compound & symmetry & case & theory & remark & result \\
\hline
GaAlPAs & Pmm2 & +2.25% biaxial strain in the (100) plane & DFT (LDA) & doubtful & one-third of the trace of the high-frequency dielectric tensor 10.69; polarization-averaged long-wavelength refractive index 3.270 \\
hexagonal CaCN$_{2}$ & P6$_{3}$/mmc, #194 & - & DFT-r2SCAN & - & hole conductivity effective mass (directional harmonic mean) 0.881 m_0; Hill shear modulus 18.19 GPa; modulus of elasticity (Hill average) 50.54 GPa; c$_{11}$ 104.3 GPa; c$_{12}$ 40.45 GPa \\